Computed values

Within r²SCAN, Ti2PdAu (space group #123) is found to have a theoretical band gap with spin-orbit coupling of 0.00 eV.
Within r²SCAN, Sc2Mg2AuHgZn2 (space group #115) is found to have a theoretical band gap with spin-orbit coupling of 0.00 eV.